Calculated properties

Within HSE, CsK2Br3 (#164) is found to have a theoretical electronic band gap of 5.46 eV.

Within HISS, HfS (I41md) (-2% biaxial strain in the (001) plane) is found to have a theoretical electronic band gap of 0.25 eV.

B3 MgS was studied in HSE, where its theoretical electronic band gap equals 4.53 eV.

Within HISS, MgSn2 (C2/m) is found to have a theoretical electronic band gap of 0.00 eV.

Within HSE, Ca2NF (#166) is found to have a theoretical electronic band gap of 3.10 eV.

Within HSE, AgZn2AlS4 (#121) is found to have a theoretical electronic band gap of 3.09 eV.

AuGaSSe (#160) (on the lattice of InGaSSe) was studied in HSE06+D3(BJ), where its theoretical electronic band gap equals 0.00 eV.

NaGe2H3O5 (#1) was studied in GGA-PBEsol, where its theoretical electronic band gap equals 1.79 eV.

Within HISS, CoAgTe4 (#10) (at 1.5 GPa) is found to have a theoretical electronic band gap of 0.00 eV.

Sr2Au3Pb (#166) (on the lattice of Sr2Au3Ge) was studied in r²SCAN+rVV10, where its theoretical electronic band gap equals 0.00 eV.

Within LC-ωPBE, As2S2Te (#160) is found to have a theoretical electronic band gap of 5.31 eV.

Within GGA-PBEsol, WMo2Pt (#123) is found to have a theoretical electronic band gap of 0.00 eV.